With transition-state theory on rev-vdW-DF2//r2SCAN+rVV10, we obtain for HfI4 adsorbed on a full inhibitor layer of aniline (bound by aniline → C6H6N* + ½ H2; 2.7 per nm²), less one molecule per cell, on clean (110) surface of tungsten (1.48 nm² of surface per supercell) (remark: not checked against measurements; with estimated vibrations) an Arrhenius activation energy of molecular desorption at 250 °C of 2.28 eV, a 150 °C rate constant for desorption as the intact molecule, as log10(k/s⁻¹) of -8.3, a 250 °C rate constant for desorption as the intact molecule, as log10(k/s⁻¹) of -3.1 and a 350 °C rate constant for desorption as the intact molecule, as log10(k/s⁻¹) of 0.4.

With transition-state theory on r2SCAN+rVV10, we obtain for MoO2Cl2 adsorbed on a full inhibitor layer of phenylphosphonic acid (bound by PhPO3H2 + OH* → PC6H6O3* + H2O; 3.4 per nm²), less one molecule per cell, on amorphous SiO2 with 4.1 OH per nm² (1.45 nm² cell) (remark: not checked against measurements; one patch of a glass that a learned potential made; the slab has a lower form; with estimated vibrations) an Arrhenius activation energy of molecular desorption at 400 °C of 1.36 eV, a log10 of the desorption prefactor of the molecularly adsorbed species in s⁻¹ at 400 °C of 18.1, a 250 °C rate constant for desorption as the intact molecule, as log10(k/s⁻¹) of 5.0, a 400 °C rate constant for desorption as the intact molecule, as log10(k/s⁻¹) of 7.9 and a 550 °C rate constant for desorption as the intact molecule, as log10(k/s⁻¹) of 9.8.

Calculations on HfCl4 adsorbed on a full inhibitor layer of butyl(dimethylamino)dimethylsilane (bound by SiMe2(nBu)(NMe2) + H* → SiC6H15* + C2H7N; 2.5 per nm²) on amorphous HfO₂ surface with an OH density of 6.7 nm⁻² (1.19 nm² of surface per supercell) with transition-state theory on HSE06-D3(BJ)//r2SCAN+rVV10 (remark: not checked against measurements; one patch of a glass that a learned potential made; with estimated vibrations) yield an Arrhenius activation energy of molecular desorption at 250 °C of 0.52 eV, a 150 °C rate constant for desorption as the intact molecule, as log10(k/s⁻¹) of 10.2, a 250 °C rate constant for desorption as the intact molecule, as log10(k/s⁻¹) of 11.5 and a 350 °C rate constant for desorption as the intact molecule, as log10(k/s⁻¹) of 12.2.

Calculations on tricarbonyl(trimethylenemethane)ruthenium adsorbed on a full inhibitor layer of phenylphosphonic acid (bound by PhPO3H2 → PC6H6O3* + ½ H2; 1.9 per nm²) on clean (0001) surface of ruthenium (1.57 nm² of surface per supercell) with transition-state theory on r2SCAN+rVV10 (remark: not checked against measurements; with estimated vibrations) yield an Arrhenius activation energy of molecular desorption at 250 °C of 0.56 eV, a log10 of the desorption prefactor of the molecularly adsorbed species in s⁻¹ at 250 °C of 17.6, a 150 °C rate constant for desorption as the intact molecule, as log10(k/s⁻¹) of 10.9, a 250 °C rate constant for desorption as the intact molecule, as log10(k/s⁻¹) of 12.2 and a 350 °C rate constant for desorption as the intact molecule, as log10(k/s⁻¹) of 13.0.